Ge4SeTe3 in Cm by r2SCAN meta-GGA (remark: doubtful) → electron band mass 0.22 m0
dolomite (CaMgC2O6), uniaxial strain ∥ [11-20]: +1.6% by DFT (PBEsol) (remark: doubtful: two programs disagree under PBEsol) → electron band mass 1.87 m0
Li2MgCdN2 in R3m by DFT (PBEsol) → electron band mass 0.11 m0
Mg2SnS4 in I-42m by BLYP+D3(BJ) → electron band mass 0.34 m0